MS-PBEl run on OsScGe (P-62m), arsenic substituting for germanium (next to 6 Os and 3 Sc), 1 out of 9 finished: near-Fermi-level density of states (DOS, window half-width ≈ 0.4 eV) = 0.335 states/eV per atom
HSE06 run on TiV3 (P4/nmm), (001) surface, 12.5 Å film (remark: doubtful: it includes the strain energy of another functional's geometry) finished: surface energy = 1.37 J m⁻²
r²SCAN+rVV10 run on ZnAgNiLa2 (0 0 1) (P21/m), 13.8 Å slab finished: electron work function = 3.00 eV
MACE-MPA-0 (machine-learned potential) run on WV2HfN2 (P4mm) finished: enthalpy of formation = -0.83 eV/atom
PBEsol run on Ga5Ba (P6/mmm) finished: near-Fermi-level density of states (DOS, window half-width ≈ 0.2 eV) = 0.473 states/eV per atom
PBEsol run on Co2BaP2O8 (P-3), neutral vacancy on the phosphorus sublattice, supercell size: 39 atoms finished: total magnetic moment per cell = 23 Bohr magnetons, maximum local spin moment = 2.645 Bohr magnetons
PBEsol run on MnAlGe (Pnma), (100) surface, 6.2 Å film (remark: doubtful: a missing or small moment may come from starting with too little spin, or none) finished: electron work function = 4.34 eV
HSE06 run on PdKCsH4 (1 0 0) (I-4m2), 9.1 Å slab finished: theoretical E_g = 3.74 eV
mBEEF run on Al2Ni3Pt4 (C2/m) finished: near-Fermi-level density of states (DOS, window half-width ≈ 0.4 eV) = 0.965 states/eV per atom
r2SCAN run on ZrPdGe (P21/m), (010) surface, 7.9 Å film finished: electron work function = 4.32 eV
PBEsol run on NbRu3 (P63/mmc), (0001) surface, 8.7 Å film finished: near-Fermi-level density of states (DOS, window half-width ≈ 0.2 eV) = 0.972 states/eV per atom
LDA run on ZrLa6O12 (R-3), neutral lanthanum self-interstitial, 38-site supercell, all Δμ = 0 relative to the elemental phases (remark: doubtful: it includes the strain energy of another functional's geometry) finished: ΔE_f = -7.83 eV